First-principles data

## Al2Ca (space group Fd-3m), interstitial Al
PBEsol + transition-state theory with r2SCAN vibrations results
remark: the same calculation in r2SCAN missed its lab check on diffusion in compounds; the barrier is too low for transition-state theory
log10 of the defect's own diffusion coefficient in cm²/s at 300 °C: -5.4